Calculated properties

1. Sc2CrF8 (scandium chromium fluoride) [C2/m]: r²SCAN+U shifted to the HSE06 gap refractive index n (λ → ∞) 1.54, high-frequency relative permittivity 2.36, n(589 nm) 1.55, zero-frequency electronic birefringence Δn(0) 0.044, refractive-index anisotropy at 589 nm 0.043, Vd 53
2. Na3PdH5 (sodium palladium hydride) [P4/mbm]: r²SCAN shifted to the HSE06 gap refractive index n (λ → ∞) 1.92, high-frequency relative permittivity 3.67, n(589 nm) 2.00, zero-frequency electronic birefringence Δn(0) 0.033, refractive-index anisotropy at 589 nm 0.030, Vd 14
3. Mg30ZnVO32 [P4/mmm]: r²SCAN+U shifted to the HSE06 gap refractive index n (λ → ∞) 1.72, high-frequency relative permittivity 2.95, n(589 nm) 1.74, zero-frequency electronic birefringence Δn(0) 0.002, refractive-index anisotropy at 589 nm 0.003, Vd 61
4. ordered Mg0.5Zn0.5S [Pmn2_1]: r²SCAN shifted to the HSE06 gap refractive index n (λ → ∞) 2.12, high-frequency relative permittivity 4.49, n(589 nm) 2.19, zero-frequency electronic birefringence Δn(0) 0.020, refractive-index anisotropy at 589 nm 0.024, Vd 22
5. GeTe2 [Fdd2]: r²SCAN+rVV10 shifted to the HSE06 gap refractive index n (λ → ∞) 3.10, high-frequency relative permittivity 9.60, n(589 nm) 3.84, zero-frequency electronic birefringence Δn(0) 0.130, refractive-index anisotropy at 589 nm 0.307, lowest photon energy with direct absorption coefficient α_dir ≥ 1 μm⁻¹ 1.36 eV
6. PbAc2Br8 (lead actinium bromide) [C2/m]: r²SCAN+rVV10 shifted to the HSE06 gap refractive index n (λ → ∞) 2.02, high-frequency relative permittivity 4.09, n(589 nm) 2.09, zero-frequency electronic birefringence Δn(0) 0.117, refractive-index anisotropy at 589 nm 0.132, Vd 23
7. Li2 O6 Pd1 Te1 [R3]: r²SCAN shifted to the HSE06 gap refractive index n (λ → ∞) 2.18, high-frequency relative permittivity 4.74, n(589 nm) 2.28, zero-frequency electronic birefringence Δn(0) 0.217, refractive-index anisotropy at 589 nm 0.260, Vd 15
8. Ra2CeAmO6 (radium cerium americium oxide) [Fm-3m]: r²SCAN shifted to the HSE06 gap refractive index n (λ → ∞) 2.11, high-frequency relative permittivity 4.45, n(589 nm) 2.19, lowest photon energy with direct absorption coefficient α_dir ≥ 1 μm⁻¹ 3.23 eV, calculated offset of the absorption onset above the band gap 0.58 eV, lowest photon energy with direct absorption coefficient α_dir ≥ 10 μm⁻¹ 3.76 eV
9. Ac2O2Se [P-3m1]: r²SCAN shifted to the HSE06 gap refractive index n (λ → ∞) 2.16, high-frequency relative permittivity 4.68, n(589 nm) 2.23, zero-frequency electronic birefringence Δn(0) 0.038, refractive-index anisotropy at 589 nm 0.043, Vd 23
10. Na2 O6 Rh1 Te1 [R3]: r²SCAN shifted to the HSE06 gap refractive index n (λ → ∞) 2.08, high-frequency relative permittivity 4.34, n(589 nm) 2.59, zero-frequency electronic birefringence Δn(0) 0.253, refractive-index anisotropy at 589 nm 0.716, lowest photon energy with direct absorption coefficient α_dir ≥ 1 μm⁻¹ 2.07 eV
11. SnF2 [P42/mnm]: r²SCAN shifted to the HSE06 gap refractive index n (λ → ∞) 1.88, high-frequency relative permittivity 3.54, n(589 nm) 1.96, zero-frequency electronic birefringence Δn(0) 0.010, refractive-index anisotropy at 589 nm 0.030, Vd 15
12. Ca4 H2 O11 Si3 [Ama2]: r²SCAN shifted to the HSE06 gap refractive index n (λ → ∞) 1.63, high-frequency relative permittivity 2.67, n(589 nm) 1.65, zero-frequency electronic birefringence Δn(0) 0.003, refractive-index anisotropy at 589 nm 0.003, Vd 68; vs measured: Ca4 H2 O11 Si3 (foshagite, P-1): refractive index = 1.595 (at 589 nm, middle principal value)
13. Ag1 Ba1 F1 Se1 [P4/nmm]: r²SCAN shifted to the HSE06 gap refractive index n (λ → ∞) 2.28, high-frequency relative permittivity 5.22, n(589 nm) 2.46, zero-frequency electronic birefringence Δn(0) 0.046, refractive-index anisotropy at 589 nm 0.108, lowest photon energy with direct absorption coefficient α_dir ≥ 1 μm⁻¹ 2.30 eV
14. Na2Si2O5 [P21/c]: r²SCAN shifted to the HSE06 gap refractive index n (λ → ∞) 1.51, high-frequency relative permittivity 2.27, n(589 nm) 1.52, zero-frequency electronic birefringence Δn(0) 0.019, refractive-index anisotropy at 589 nm 0.019, Vd 74; vs measured: refractive index = 1.51 (monoclinic, at 589 nm, middle principal value)
15. Y2Au5F21 [P2/c]: r²SCAN shifted to the HSE06 gap refractive index n (λ → ∞) 1.65, high-frequency relative permittivity 2.73, n(589 nm) 1.68, zero-frequency electronic birefringence Δn(0) 0.077, refractive-index anisotropy at 589 nm 0.084, Vd 38
16. CrTi2F9 (chromium titanium fluoride) [C2]: r²SCAN+U shifted to the HSE06 gap refractive index n (λ → ∞) 1.53, high-frequency relative permittivity 2.33, n(589 nm) 1.57, zero-frequency electronic birefringence Δn(0) 0.028, refractive-index anisotropy at 589 nm 0.048, lowest photon energy with direct absorption coefficient α_dir ≥ 1 μm⁻¹ 3.27 eV